Calculated properties

Task: estimate the r²SCAN+rVV10 result for CuMg2InSe4 in I-42m (temperature: 300).
Answer: c-axis lattice thermal conductivity at room temperature from the Boltzmann transport equation with r2SCAN 5.77 W/(m·K)

Task: estimate the isotropic Eliashberg theory in r²SCAN result for La2ZnSb4 in P-4m2.
Answer: superconducting transition temperature from isotropic Eliashberg theory 0.1 K

Task: estimate the r²SCAN+rVV10 result for SrLa4Zn5 in P4/mmm.
Answer: shear modulus of elasticity 27 GPa and elastic modulus 67 GPa

Task: estimate the r²SCAN+rVV10 result for BaCu in Cmcm.
Answer: shear modulus of elasticity 9 GPa and elastic modulus 22 GPa

Task: estimate the Boltzmann equation in PET-MAD, on a structure that the potential relaxed and DFT didn't result for CaGeN in P4/nmm (temperature: 300) (remark: without scattering by electrons; metallic, and in good metals electrons carry most of the heat; the lattice part leaves out scattering by electrons, so may be too high).
Answer: κph,b (300 K, MLIP + BTE) 6.43 W/(m·K) and lattice thermal conductivity κL in the c direction at room temperature from the phonon BTE with a machine learning interatomic potential 6.31 W/(m·K)

Q: What does Boltzmann equation in r²SCAN give for Ag2MgSiTeSe3 in Cm?
A: The wave-like tunneling fraction of the lattice thermal conductivity at room temperature from the Boltzmann transport equation with r2SCAN is 18.04 %, the lattice thermal conductivity anisotropy ratio κ_max/κ_min at room temperature (BTE, r2SCAN) is 1.53, the minimum principal component of κph(300 K) from the BTE at the r²SCAN level is 0.58 W/(m·K), the mean phonon Γ/ω (r2SCAN, 300 K) is 5.8 % and the lattice thermal conductivity (κxx + κyy + κzz)/3 at room temperature (r2SCAN, BTE) is 0.74 W/(m·K).

Q: What does DFT-HSE06 give for TlTiSbO6 in P312?
A: The cell volume per atom is 12.2 Å^3/atom.

Task: estimate the DFT-r2SCAN result for the Sc4BS3(01-15) surface in R-3m.
Answer: surface energy σ 0.76 J/m²

Task: estimate the DFT-r2SCAN result for the (111) surface of Fe2NiB in Pnma.
Answer: surface energy σ 2.43 J/m²

Task: estimate the r²SCAN+rVV10 result for Ba2Ca2P2O in I4/mmm.
Answer: cell volume per atom 25.4 Å^3/atom

Task: estimate the DFT-r2SCAN result for Sc3Ga3Al in Cmcm.
Answer: line resistivity at 8 nm linewidth and 300 K (square cross-section, r2SCAN) 46.2 μΩ·cm

Q: What does r²SCAN+U give for Cu2Mg(PO4)2 in P21/c?
A: The E_form is -2.17 eV atom⁻¹.

Task: estimate the HSEsol result for stannite-type Cu2HgGeTe4.
Answer: E_form -0.21 eV atom⁻¹

Q: What does DFT-r2SCAN give for Li2SrGeS4 in I-42m?
A: The bulk modulus B is 45 GPa.

Task: estimate the DFT-r2SCAN result for Ba3SrZn2W2O12 in R3m.
Answer: phonon thermal conductivity κph in the direction where it is highest, from the Boltzmann equation with r2SCAN at room temperature 2.34 W/(m·K)

Q: What does DFT-r2SCAN give for the Y3AsSe2(103) surface in Immm?
A: The surface energy σ is 0.64 J/m².